Computed values

- an O vacancy near the interface of SiO2 on Si3N4 (model 2), 3.2 Å into the amorphous SiO2 from interface 1, at a site bonded to 2 Si: HSE (remark: one site in one model; this method missed its lab check) ε(+2/0) − E_VBM, a-Si3N4 0.09 eV, trap depth below the conduction band of amorphous Si3N4, +2/0 transition 4.36 eV, ε(+2/0) − E_VBM, a-SiO2 2.79 eV, trap depth below the conduction band of amorphous SiO2, +2/0 transition 4.68 eV, ε(0/-1) − E_VBM, a-Si3N4 4.03 eV, trap depth below the conduction band of amorphous Si3N4, 0/-1 transition 0.42 eV
- interstitial H near the interface of amorphous Al2O3 on amorphous Si3N4, 2.3 Å into the amorphous Si3N4 from interface 2, bonded to 1 N at charge +1, bonded to 1 Si at charge -1: HSE (remark: one site in one model; this method missed its lab check) ε(+1/-1) − E_VBM, a-Si3N4 2.39 eV, trap depth below the conduction band of amorphous Si3N4, +1/-1 transition 2.06 eV, ε(+1/-1) − E_VBM, a-Al2O3 4.52 eV, trap depth below the conduction band of amorphous Al2O3, +1/-1 transition 0.92 eV
- H interstitial near the Si3N4–Si(111) interface, d = 2.4 Å into Si from interface 1, 1-fold Si coordination for q = +1, 1-fold for q = -1: HSE (remark: one site in one model; one charge is only metastable; this method missed its lab check) ε(+1/-1) − E_VBM, a-Si3N4 2.77 eV, trap depth below the conduction band of amorphous Si3N4, +1/-1 transition 1.68 eV